Computed values

When a C atom (in C3H9Si; bonded to 3 H and Si; one of 3 alike) of reacted SiMe3(NHSiMe3) (split into C3H9Si (on Si) and C3H10NSi (on Si)) on bare Si(100), with buckled dimers (p(2×2)) (coverage 0.85 per nm²) is calculated with PBEsol ΔSCF on r²SCAN+rVV10 geometries (remark: not checked against measurements; other products may be lower), the core-level C 1s binding-energy shift (relative to C bonded to 3 H and Si in gaseous SiMe3(NHSiMe3)) is -0.53 eV. We ran r²SCAN ΔSCF on r²SCAN+rVV10 geometries on a C atom (in C6H14NSi; bonded to 3 H and C; one of 4 alike) of reacted SiH3(NiPr2) (split into C6H14NSi (on O and Ru) and 3 × H (on Ru)) on Ru(0001), with a quarter layer of O in hcp hollows (2×2) (coverage 0.99 per nm²) (remark: not checked against measurements; other products may be lower; the hole is probably overscreened in this small cell) and found that its core-level C 1s binding-energy shift (relative to C bonded to 3 H and C in gaseous SiH3(NiPr2), after adding the adsorbate-free surface's work function) is -0.54 eV and its final-state (screening) part of the C 1s shift (relative to C bonded to 3 H and C in gaseous SiH3(NiPr2), after adding the adsorbate-free surface's work function) is -1.29 eV. We ran r²SCAN ΔSCF on r²SCAN+rVV10 geometries on a C atom (bonded to 2 C and N) of intact adsorbed aniline on clean RuAl(110) slab (adsorbate coverage of 1.00 per nm²) (remark: not checked against measurements) and found that its core-level C 1s binding-energy shift (relative to C bonded to N and 2 C in gaseous aniline, after adding the adsorbate-free surface's work function) is -1.26 eV, its initial-state part of the C 1s shift (relative to C bonded to N and 2 C in gaseous aniline, after adding the adsorbate-free surface's work function) is 1.94 eV and its final-state (screening) part of the C 1s shift (relative to C bonded to N and 2 C in gaseous aniline, after adding the adsorbate-free surface's work function) is -3.20 eV. We ran RPBE ΔSCF on r²SCAN+rVV10 geometries on a C atom (in C2H6NSn; bonded to 3 H and N) of reacted Sn(NMe2)4 (split into C2H6NSn (on Si and Ti), 2 × C2H6N (on Ti) and C2H6N (on Si)) on bare TiSi<sub>2</sub> (001) substrate (C54 phase) (adsorbate coverage of 0.64 per nm²) (remark: not checked against measurements; the thin slab distorts; the surface is metastable, as it has a lower form; other products may be lower; the hole is probably overscreened in this small cell; a charge-transfer final state, so the main line may lie higher) and found that its core-level C 1s binding-energy shift (relative to C bonded to 3 H and N in gaseous Sn(NMe2)4, after adding the adsorbate-free surface's work function) is -1.24 eV. We ran r²SCAN ΔSCF on r²SCAN+rVV10 geometries on a C atom (in CH3; bonded to 3 H, and to Si of the surface) of reacted AlMeCl2 (split into AlCl2 (on Ni and Si) and CH3 (on Si)) on bare NiSi (010) substrate (Pnma axes, b < a, c) (adsorbate coverage of 0.89 per nm²) (remark: not checked against measurements; the thin slab distorts; the surface is metastable, as it has a lower form; other products may be lower) and found that its core-level C 1s binding-energy shift (relative to C bonded to 3 H and Al in gaseous AlMeCl2, after adding the adsorbate-free surface's work function) is -2.45 eV, its initial-state part of the C 1s shift (relative to C bonded to 3 H and Al in gaseous AlMeCl2, after adding the adsorbate-free surface's work function) is 0.06 eV and its final-state (screening) part of the C 1s shift (relative to C bonded to 3 H and Al in gaseous AlMeCl2, after adding the adsorbate-free surface's work function) is -2.51 eV. When a C atom (in C2H6Al; bonded to 3 H and Al; one of 2 alike) of reacted AlMe3 (split into C2H6Al (on F and O) and CH3 (on Si)) on amorphous SiO<sub>2</sub> with a surface fluorine density of 4.1 nm⁻² (adsorbate coverage of 0.69 per nm²) is calculated with PBEsol ΔSCF on r²SCAN+rVV10 geometries (remark: not checked against measurements; one small patch, and a learned potential made the glass; the surface is metastable, as it has a lower form; other products may be lower), the core-level C 1s binding-energy shift (relative to C bonded to 3 H and Al in gaseous AlMe3) is 0.07 eV. When a C atom (in C9H24HfN3; bonded to 2 H, N and C; one of 3 alike) of the adsorbed product of the step O-H* + Hf(NEtMe)4 → O-Hf(NEtMe)3* + HNEtMe on β-phase Ga<sub>2</sub>O<sub>3</sub> (010) facet with a hydroxyl layer of 5.8 terminally bound and 5.8 bridge-bonded OH per nm² (adsorbate coverage of 0.73 per nm²) is calculated with PBEsol ΔSCF on r²SCAN+rVV10 geometries (remark: not checked against measurements; the product may have lower forms), the core-level C 1s binding-energy shift (relative to C bonded to 2 H, N and C in gaseous Hf(NEtMe)4) is -1.02 eV. We ran HSE06 ΔSCF on r²SCAN geometries on a defect pair of an interstitial nitrogen atom and arsenic on the silicon site (N<sub>i</sub>–As<sub>Si</sub>) in 4H-silicon carbide [P6<sub>3</sub>mc, no. 186] (4H polytype, charge 0, on the Si site with 4 C at 1.89 to 1.90 Å, atom: C with 1 N at 1.42 Å, 2 Si at 1.85 to 1.86 Å and 1 As at 1.88 Å, 1.4 Å from the defect) (remark: such values missed their lab check) and found that its core-level C 1s binding-energy shift (relative to the same site in the perfect crystal) is 0.81 eV and its core-level C 1s binding-energy shift (relative to the mean over C's sites in the perfect crystal) is 0.84 eV. We ran PBEsol ΔSCF on r²SCAN+rVV10 geometries on a C atom (bonded to 2 H, C and Ru, and to Hf of the surface) of intact adsorbed (2,4-dimethylpentadienyl)(ethylcyclopentadienyl)ruthenium on hydroxylated m-HfO<sub>2</sub>(-111) with terminal and bridging OH coverages of 2.3 and 2.3 nm⁻² (adsorbate coverage of 0.76 per nm²) (remark: not checked against measurements) and found that its core-level C 1s binding-energy shift (relative to C bonded to 2 H, C and Ru in gaseous Ru(EtCp)(dmpd)) is -0.21 eV. When a C atom (bonded to 3 H and Si; one of 2 alike) of intact adsorbed SiMe2(NMe2)2 on Ir(111), with a quarter layer of O in fcc hollows (2×2) (coverage 0.98 per nm²) is calculated with PBEsol ΔSCF on r²SCAN+rVV10 geometries (remark: not checked against measurements), the core-level C 1s binding-energy shift (relative to C bonded to 3 H and Si in gaseous SiMe2(NMe2)2, after adding the adsorbate-free surface's work function) is 0.34 eV. We ran RPBE ΔSCF on r²SCAN+rVV10 geometries on a C atom (bonded to 2 H, C and Ga, and to Ti of the surface; one of 2 alike) of intact adsorbed GaEt3 on clean TiN(100) slab (adsorbate coverage of 0.86 per nm²) (remark: not checked against measurements; the hole is probably overscreened in this small cell) and found that its core-level C 1s binding-energy shift (relative to C bonded to 2 H, C and Ga in gaseous GaEt3, after adding the adsorbate-free surface's work function) is -2.18 eV. When a C atom (in C8H10O2Ru; bonded to 3 C and Ru; one of 2 alike) of reacted tricarbonyl(2,3-dimethylbutadiene)ruthenium (split into C8H10O2Ru (on Mo) and CO (on Mo)) on pristine molybdenum (110) substrate (adsorbate coverage of 0.89 per nm²) is calculated with PBEsol ΔSCF on r²SCAN+rVV10 geometries (remark: not checked against measurements; other products may be lower; a charge-transfer final state, so the main line may lie higher), the core-level C 1s binding-energy shift (relative to C bonded to 3 C and Ru in gaseous Ru(dmbd)(CO)3, after adding the adsorbate-free surface's work function) is -1.55 eV. We ran r²SCAN ΔSCF on r²SCAN+rVV10 geometries on a C atom (bonded to H, 2 C and Ru; C-C 1.41 to 1.43 Å, C-Ru 2.28 Å; one of 3 alike) of intact adsorbed Ru(EtCp)2 on pristine rhodium (111) substrate (adsorbate coverage of 1.01 per nm²) (remark: not checked against measurements; partly dissociated, with a bond stretched by over 18%) and found that its core-level C 1s binding-energy shift (relative to C bonded to H, 2 C and Ru in gaseous Ru(EtCp)2, 1.43, 1.43 and 2.18 Å from its heavy neighbours, after adding the adsorbate-free surface's work function) is -0.10 eV, its initial-state part of the C 1s shift (relative to C bonded to H, 2 C and Ru in gaseous Ru(EtCp)2, 1.43, 1.43 and 2.18 Å from its heavy neighbours, after adding the adsorbate-free surface's work function) is 2.04 eV and its final-state (screening) part of the C 1s shift (relative to C bonded to H, 2 C and Ru in gaseous Ru(EtCp)2, 1.43, 1.43 and 2.18 Å from its heavy neighbours, after adding the adsorbate-free surface's work function) is -2.14 eV. When a C atom (bonded to F, and to 2 Ni and 2 Al of the surface) of intact adsorbed CF on clean NiAl(110) slab (adsorbate coverage of 1.08 per nm²) is calculated with PBEsol ΔSCF on r²SCAN+rVV10 geometries (remark: not checked against measurements; at best metastable, as a reacted form is lower), the core-level C 1s binding-energy shift (relative to C bonded to 4 H in gaseous CH4, after adding the adsorbate-free surface's work function) is -1.30 eV. We ran r²SCAN ΔSCF on r²SCAN+rVV10 geometries on a C atom (bonded to 2 O and C) of intact adsorbed EtCOOH on amorphous Al2O3 with 7.2 OH per nm² (coverage 0.90 per nm²) (remark: not checked against measurements; one small patch, and a learned potential made the glass; the surface is metastable, as it has a lower form; less sure, as electrons probably drifted into a level that the hole pulls down) and found that its core-level C 1s binding-energy shift (relative to C bonded to 2 O and C in gaseous EtCOOH) is 0.01 eV and its final-state (screening) part of the C 1s shift (relative to C bonded to 2 O and C in gaseous EtCOOH) is -1.23 eV. When a C atom (in C6H5S; bonded to H and 2 C, and to W of the surface; C-C 1.44 Å, C-surface W 2.53 Å; one of 2 alike) of reacted PhSH (split into C6H5S (on W) and H (on W)) on pristine tungsten (110) substrate (adsorbate coverage of 0.88 per nm²) is calculated with r²SCAN ΔSCF on r²SCAN+rVV10 geometries (remark: not checked against measurements; other products may be lower), the core-level C 1s binding-energy shift (relative to C bonded to H and 2 C in gaseous PhSH, 1.39 and 1.40 Å from its heavy neighbours, after adding the adsorbate-free surface's work function) is -0.58 eV, the initial-state part of the C 1s shift (relative to C bonded to H and 2 C in gaseous PhSH, 1.39 and 1.40 Å from its heavy neighbours, after adding the adsorbate-free surface's work function) is 2.16 eV and the final-state (screening) part of the C 1s shift (relative to C bonded to H and 2 C in gaseous PhSH, 1.39 and 1.40 Å from its heavy neighbours, after adding the adsorbate-free surface's work function) is -2.74 eV. We ran HSE06 ΔSCF on r²SCAN+rVV10 geometries on a C atom (bonded to 3 H and C; one of 2 alike) of intact adsorbed Ru(EtCp)2 on pristine am-InGaZnO<sub>4</sub> surface (adsorbate coverage of 0.86 per nm²) (remark: not checked against measurements; one small patch, and a learned potential made the glass; a bond of the surface opens) and found that its core-level C 1s binding-energy shift (relative to C bonded to 3 H and C in gaseous Ru(EtCp)2) is 0.72 eV. We ran PBEsol ΔSCF on r²SCAN+rVV10 geometries on a C atom (in C4F5; bonded to 2 F and C) of reacted hexafluorobutadiene (split into C4F5 (on N) and F (on Si)) on amorphous Si<sub>3</sub>N<sub>4</sub> slab terminated by NH<sub>2</sub> (4.3 nm⁻²) and NH (4.3 nm⁻²) (adsorbate coverage of 0.86 per nm²) (remark: not checked against measurements; one small patch, and a learned potential made the glass; the surface is metastable, as it has a lower form; other products may be lower; less sure, as electrons probably drifted into a level that the hole pulls down) and found that its core-level C 1s binding-energy shift (relative to C bonded to 2 F and C in gaseous C4F6) is -2.48 eV. When a C atom (bonded to 3 H and C; one of 2 alike) of intact adsorbed Ru(EtCp)2 on pristine monoclinic ZrO<sub>2</sub>(-111) (adsorbate coverage of 0.75 per nm²) is calculated with PBEsol ΔSCF on r²SCAN+rVV10 geometries (remark: not checked against measurements), the core-level C 1s binding-energy shift (relative to C bonded to 3 H and C in gaseous Ru(EtCp)2) is -0.29 eV. When a C atom (bonded to 3 H and Si; one of 3 alike) of intact adsorbed SiMe3(NMe2) on clean Ge(100)-p(2×2) surface with asymmetric dimers (adsorbate coverage of 0.78 per nm²) is calculated with HSE06 ΔSCF on r²SCAN+rVV10 geometries (remark: not checked against measurements), the core-level C 1s binding-energy shift (relative to C bonded to 3 H and Si in gaseous SiMe3(NMe2)) is -0.17 eV. We ran PBEsol ΔSCF on r²SCAN+rVV10 geometries on a C atom (bonded to 3 H and C; one of 4 alike) of intact adsorbed SiH3(NiPr2) on pristine copper (111) substrate (adsorbate coverage of 1.14 per nm²) (remark: not checked against measurements; at best metastable, as a reacted form is lower; the hole is probably overscreened in this small cell) and found that its core-level C 1s binding-energy shift (relative to C bonded to 3 H and C in gaseous SiH3(NiPr2), after adding the adsorbate-free surface's work function) is -0.94 eV. We ran r²SCAN ΔSCF on r²SCAN+rVV10 geometries on a C atom (in C4H10Al; bonded to 3 H and C; one of 2 alike) of reacted AlEt3 (split into C4H10Al (on Co) and C2H5 (on Co)) on pristine cobalt (0001) substrate (adsorbate coverage of 1.19 per nm²) (remark: not checked against measurements; other products may be lower) and found that its core-level C 1s binding-energy shift (relative to C bonded to 3 H and C in gaseous AlEt3, after adding the adsorbate-free surface's work function) is -1.04 eV, its initial-state part of the C 1s shift (relative to C bonded to 3 H and C in gaseous AlEt3, after adding the adsorbate-free surface's work function) is 0.92 eV and its final-state (screening) part of the C 1s shift (relative to C bonded to 3 H and C in gaseous AlEt3, after adding the adsorbate-free surface's work function) is -1.96 eV.